First-principles data

near-interfacial V_O in an amorphous Al2O3/InGa3Zn2O8 bilayer, both layers amorphous, a-Al2O3 side, 4.0 Å from interface 2, site with 3 Al nearest neighbors; DFT-HSE06 (remark: one site in one model); net spin moment (charge state 0) 0.00 μB; shortest distance across the vacancy, Al-Al (charge state 0) 2.66 Å
3C-carborundum [F-43m, No. 216], In substituting for C; r²SCAN with HSE06 band edges (remark: a charge may not be stable; this method missed its lab check); highest stable charge 4 e; lowest stable charge -1 e
dissociation of adsorbed AlH(CH3)2 into adsorbed Al(CH3)2 and H on the Al/Rh-terminated RhAl(110) surface; harmonic transition-state theory on optB88-vdW//rev-vdW-DF2 (remark: the same calculation in rev-vdW-DF2 missed its lab check on barriers); log10 of the backward rate constant in s⁻¹ (300 °C, per site at unit coverages) 13.1; log10 of the reaction probability per collision from the gas (300 °C) 0.0
hexagonal La2O3 [P-3m1], P on La's site; DD-RSH-CAM (remark: a further charge may be stable); highest stable charge 2 e; lowest stable charge 0.00 e
amorphous form of InGaZnO4, In atom (bonded to 5 O and 1 H; to 6 O without the defect; 1.90 Å from the defect) at an O vacancy holding two H (charge 0; as two H on metals; the missing O was bonded to 3 In and 1 Zn; nearest metals Zn at 1.9 Å, In at 2.2 Å, In at 2.2 Å, In at 2.3 Å and Zn at 3.0 Å); HSE06 on r²SCAN geometries (remark: such values missed their lab check, which had only other elements; a learned potential made the glass); quadrupole coupling C_Q of ¹¹⁵In -147 MHz
Σ3 (111)[1-10] symmetric tilt grain boundary in bcc W, stretched perpendicular to the GB plane at 0 K, in-plane lattice parameters fixed, bicrystal of 30 sites, 4.5 Å minimum width, GBs 14 Å apart, energy cutoff of 520 eV, strain measured from the undoped bicrystal length, tension taken as positive; DFT-PBEsol; normal stress (at 0% strain) 0.5 GPa; normal stress (at 3% strain) 11.7 GPa; normal stress (at 6% strain) 21.3 GPa; normal stress (at 9% strain) 29.3 GPa; normal stress (at 12% strain) 35.2 GPa; normal stress (at 15% strain) 39.6 GPa
CH2CH(ads) → CH2(ads) + CH(ads) on Ru(10-11); rev-vdW-DF2; C-C distance in the transition state (breaking bond) 1.92 Å; magnitude of the transition state's imaginary frequency (rigid slab) 421 cm-1; net Bader charge on the adsorbate in the transition state -0.65 e; zero-point correction to the forward barrier -0.06 eV
amorphous gallium zinc oxide with an atomic Ga:Zn ratio of 1:1, Zn atom (bonded to 4 O; 3.94 Å from the defect) at interstitial H (charge +1; as a hydroxyl; nearest metals Ga at 2.4 Å, Ga at 2.4 Å, Ga at 2.9 Å, Ga at 3.1 Å and Ga at 3.7 Å); DFT-r2SCAN (remark: not checked against measurements; a learned potential made the glass; without the cell's charged background, about 0.2 eV higher per unit of positive charge; with the core hole its sign may differ); initial-state Zn 1s binding-energy shift (relative to its element's mean in the defect-free film) -0.06 eV; initial-state Zn 1s binding-energy shift (relative to the same atom without the defect) 0.07 eV
gas-phase reaction Ge(OtBu)4 → Ge(OH)(OtBu)3 + Me2C=CH2; transition-state theory on r²SCAN-D4//PBE0-D3(BJ) (remark: not checked against measurements); log10 of the high-pressure rate constant in s⁻¹ (200 °C) -8.4; log10 of the high-pressure rate constant in s⁻¹ (300 °C) -4.4; log10 of the high-pressure rate constant in s⁻¹ (400 °C) -1.6
metal-insulator-metal stack of monoclinic (010) ZrO2 with (001) TiN electrodes and an additional oxygen dose of 5.5 × 10¹⁴ atoms/cm², Ti atom (bonded to 1 O at 1.76 Å and 5 N at 2.04 to 2.31 Å; bonded to the added O; in the electrode's outer plane) at interstitial O (1.8 Å into the monoclinic ZrO2(010) from the electrode's outer plane) in a stack; DFT-r2SCAN (remark: one small model of the interface; includes a wider rearrangement of the stack); Bader charge of Ti (ground state) 2.04 e
interstitial O in amorphous In-Ga-Zn oxide (In:Ga:Zn = 2:1:3), at a site where it rests at charge 0 as a peroxide ion, with O bonded to Zn at 1.90 Å, Zn at 2.05 Å, and O bonded to Zn at 2.08 Å, Zn at 2.12 Å, In at 2.14 Å, Fermi level at the conduction band minimum, against ½O2; HSE06 (relaxed in HSE06) (remark: a learned potential made the glass; not checked against measurements, and a related check on crystals missed; one site in one model); formation energy (charge 0) 0.85 eV; formation energy (charge -1) 0.02 eV; formation energy (charge -2) -1.17 eV
MoO2Cl2 on an otherwise clean Cu(100) surface, undissociated, 0.99 molecules/nm²; vdW-DF2 (remark: at best metastable, as a reacted form is lower in r2SCAN+rVV10); shortest bond from adsorbate Mo to surface Cu 2.65 Å
gaseous HCN, name: hydrogen cyanide; B2GP-PLYP-D3(BJ)//ωB97X-D3(BJ); vertical ionization energy 13.79 eV; adiabatic ionization energy 13.53 eV
C2H4 on dehydrated amorphous SiO2 with strained, exposed Si and 1.4 free OH/nm², undissociated, 0.69 molecules/nm²; r²SCAN+rVV10 (remark: one small patch, and a learned potential made the glass; the surface is metastable, as it has a lower form; at best metastable, as a reacted form is lower in r2SCAN+rVV10); shortest nonbonded distance from adsorbate C to surface H 2.28 Å; largest change in C-C bond length on adsorption 0.003 Å; largest change in C-H bond length on adsorption 0.002 Å
Si(100)-(2×1), with one H on each dimer atom, reaction Si-H* + SiH3(NSi2H6) → Si-NSi2H6* + SiH4, 1.18 nm² cell; rev-vdW-DF2//r²SCAN+rVV10 (remark: r2SCAN+rVV10 missed its lab check on barriers; the saddle covers only part of the step); activation barrier (from the adsorbed state) 1.58 eV; transition-state energy (relative to the separated reactants) 1.14 eV
the second transition state in the aqueous cleavage of the Si-Sn bond of SiF3-SnH3 (a cluster model of SiGeSn) by HF2⁻, 3 further explicit waters, etchant at 1 mol/L, associative path; at this point: Si-F forms and H transfer; ωB97M-V/SMD//B3LYP-D4; Si-Sn Wiberg bond order (bond to the leaving group) 0.84; intrinsic atomic orbital charge on the central Si 1.66 e; intrinsic atomic orbital charge on the leaving Sn 0.34 e; Si-F Wiberg bond order (forming bond) 0.14
porous organosilicate glass (SiCOH) with two methyl groups to three Si (modelled as Si27C18O45H54), one Ar atom, at one cell's bottleneck, centred 2.81 Å from the nearest atom of the undisturbed glass, closest contact Ar to H 2.88 Å; PBE0-D3(BJ) on r²SCAN+rVV10 geometries (remark: not checked against measurements; the glass is a bond-switching model; the top is approximate, as no saddle converged); barrier to permeation (highest point of the easiest path through the glass, relative to the free gas) -0.10 eV; barrier to diffusion (highest point of the easiest path through the glass, relative to the lowest site) 0.08 eV
the gas-phase silylation TaI5 + SiH4 → Ta(SiH3)I4 + HI; transition-state theory with Eckart tunneling on r²SCAN-D4//ωB97X-D3(BJ) (remark: not checked against measurements); log10 of the rate constant in cm³ molecule⁻¹ s⁻¹ (100 °C, high-pressure limit) -28.7; log10 of the rate constant in cm³ molecule⁻¹ s⁻¹ (200 °C, high-pressure limit) -25.4; log10 of the rate constant in cm³ molecule⁻¹ s⁻¹ (300 °C, high-pressure limit) -23.2; log10 of the rate constant in cm³ molecule⁻¹ s⁻¹ (400 °C, high-pressure limit) -21.6
amorphous In-Ga-Zn oxide (In:Ga:Zn = 1:1:4), Ga atom (neighbours O at 1.83, 1.83 and 1.87 Å; nearest metal Zn at 2.88 Å; 1.66 Å from the defect) with the most spin in its sphere at an O vacancy (charge +1; the missing O was bonded to 1 Ga and 2 Zn; nearest metals Ga at 1.7 Å, Zn at 1.9 Å, Zn at 2.8 Å, Ga at 3.3 Å and Zn at 3.4 Å); HSE06 on r²SCAN geometries (remark: a learned potential made the glass; this form is never the stable one in HSE06); net s spin on the atom (in its PAW sphere) 0.070 electrons; net p spin on the atom (in its PAW sphere) 0.097 electrons; net d spin on the atom (in its PAW sphere) 0.012 electrons
gas-phase reaction AlH3 + H2S → AlH2(SH) + H2; transition-state theory on ωB97M-V//PBE0-D3(BJ) (remark: not checked against measurements; the barrier from the reactants' complex may be much higher); log10 of the rate per molecule in s⁻¹ under 100 Pa of the co-reactant (200 °C) 2.9; log10 of the rate per molecule in s⁻¹ under 100 Pa of the co-reactant (300 °C) 3.0; log10 of the rate per molecule in s⁻¹ under 100 Pa of the co-reactant (400 °C) 3.1
two-atom system of uncharged He and Ru in free space, lowest-lying state found, central collision (b = 0), energy in the centre-of-mass frame; scalar-relativistic CCSD(T) (remark: not checked against measurements); distance of closest approach (at 1 eV) 1.700 Å; distance of closest approach (at 3 eV) 1.344 Å; distance of closest approach (at 10 eV) 1.087 Å; distance of closest approach (at 30 eV) 0.862 Å; distance of closest approach (at 100 eV) 0.625 Å; distance of closest approach (at 300 eV) 0.4414 Å
(100)-oriented Cu2O carrying 5.6 OH/nm² in bridge sites (simulating copper's native oxide) relative to an amorphous HfO2 substrate carrying 6.7 OH/nm², initial uptake of tetrakis(dimethylamido)hafnium after the inhibitor bis(dimethylamino)dimethylsilane (100 Pa; a layer with a one-molecule gap in each cell wherever it stays), precursor gas at 10 Pa; transition-state theory on r²SCAN+rVV10 (no better than guessing on published processes) (remark: this method missed its lab check on sticking probabilities; first steps on ideal surfaces, not a film's selectivity; one patch of a glass that a learned potential made; this approach missed its lab check on selectivity; uptake on HfO2 may be too high; uptake on oxidised Cu may be too high); log10 of the uptake rate on oxidised Cu over that on HfO2 (150 °C) 0.0; log10 of the uptake rate on oxidised Cu over that on HfO2 (250 °C) 0.0; log10 of the uptake rate on oxidised Cu over that on HfO2 (350 °C) 0.0
(Mg, Mo)-codoped w-AlN with Mg on 25% and Mo on 8.33% of cation sites, no applied stress, one quasirandom Al32Mg12Mo4N48 supercell, single-domain homogeneous reversal by way of the h-BN-type structure; HSE06 on r²SCAN+rVV10 geometries (remark: an electronic state is unsure; a structure wasn't relaxed in its final electronic state); calculated band gap (at the transition state) 0.94 eV
loss of one H atom from adsorbed CNH2 to the Ni(111) surface, leaving CNH* and H*; RPBE//rev-vdW-DF2; activation barrier from the adsorbed reactant 1.50 eV
EtOH adsorbed on bare CoSi2(111), ending in a Si-Co-Si trilayer, undissociated, 0.91 molecules/nm²; r²SCAN+rVV10 (remark: not checked against measurements); adsorption energy (negative if bound) -0.88 eV
acidic hydrolysis of Si(OSiH3)2(NH2)-OSiH3 (a SiON cluster model) at the Si-O bond by H3O⁺ in aqueous solution, 1 M etchant, 3 more waters treated explicitly, associative channel; ωB97M-V/SMD//B3LYP-D4 (remark: this method missed its lab check); gas-phase electronic part of the Gibbs energy barrier at 25 °C -95.6 kJ/mol; continuum solvation part of the Gibbs energy barrier at 25 °C 37.7 kJ/mol; zero-point part of the Gibbs energy barrier at 25 °C 21.3 kJ/mol; thermal enthalpy part of the Gibbs energy barrier at 25 °C -6.2 kJ/mol; entropic (-TΔS) part of the Gibbs energy barrier at 25 °C 70.1 kJ/mol
a-InGaZnO (In:Ga:Zn = 10:1:1), In atom (bonded to 5 O at 2.08 to 2.43 Å), melt-quench model no. 3, without defects; LAK on r²SCAN geometries (remark: such values missed their lab check, which had only other elements; a learned potential made the glass); quadrupole coupling C_Q of ¹¹⁵In -229 MHz
bixbyite diindium trioxide [Ia-3, No. 206], migration of the La_In–V_In pair, path: the lowest for long-range travel, charge -3; DFT-PBEsol (remark: not checked against measurements); migration barrier 2.27 eV
the reaction CNH* → NH* + C* on Co/Si-terminated CoSi(100); harmonic transition-state theory on rev-vdW-DF2 (remark: this method missed its lab check on barriers; the surface itself rearranges); log10 of the backward rate constant in s⁻¹ (300 °C, per site at unit coverages) 3.7
0.25 ML O(fcc)/Ir(111)-(2×2), Cl atom (bonded to 2 Ir of the surface) of reacted Cl2 (split into 2 × Cl (on Ir)), at a coverage of 0.98/nm²; PBEsol ΔSCF on r²SCAN+rVV10 geometries (remark: not checked against measurements; other products may be lower); core-level Cl 2p3/2 binding-energy shift (relative to Cl bonded to Cl in gaseous Cl2, after adding the adsorbate-free surface's work function) -4.05 eV
O-site F in amorphous In-Zn mixed oxide ([In]:[Zn] = 5:1), E_F = E_C, with ½F2 and ½O2 as reference states; HISS (remark: a learned potential made the glass; not checked against measurements; some sites trap no further electrons); standard deviation over sites of the formation energy (charge +1) 0.27 eV
amorphous Al2O3 with 7.2×10¹⁴ OH/cm², (1-ethyl-1,4-cyclohexadiene)(ethylbenzene)ruthenium adsorbed, at a gas pressure of 10 Pa, in a 1.11 nm² simulation cell; transition-state theory on rev-vdW-DF2//r²SCAN+rVV10 (remark: not checked against measurements; one patch of a glass that a learned potential made; the slab has a lower form); log10 of the equilibrium fractional coverage by the intact molecule, ignoring reactions (250 °C) -5.5